{"compound": "CsRu2As2", "space_group": "I4/mmm", "method": "r2SCAN+D3(BJ)-ATM", "DOS near E_F (about ±0.2 eV) [states/eV per atom]": 0.630}